Calculated properties

A Sb atom occupying an Al lattice site in corundum (alumina) (charge -1, spin 1/2, about C3 symmetry, nucleus: Al with 6 O at 1.85 to 2.00 Å, 4.63 Å from the atom with the most spin, mean of 3 alike) was studied in DD-PBE0 on HSE06 geometries, where its ²⁷Al nuclear quadrupole coupling constant (NQCC) equals 2.71 MHz and its Voronoi atomic spin population ρ equals 0.002 electrons. A P atom occupying a N lattice site in aluminum nitride (charge +1, spin 1/2, about C3v symmetry, nucleus: Al with 4 N at 1.86 to 1.92 Å, 4.79 Å from the atom with the most spin, mean of 3 alike) was studied in PBEsol on HSE06 geometries (remark: the sign means little, as η is near 1), where its ²⁷Al nuclear quadrupole coupling constant (NQCC) equals 5.15 MHz.